DFT-PBEsol predicts that La2CCl in R-3m, No. 166 has an electron-phonon resistivity at 300 K of 35.8 μΩ-cm.
DFT-PBEsol gives La3SnN in Pm-3m an electron-phonon resistivity at 300 K of 39.8 μΩ-cm.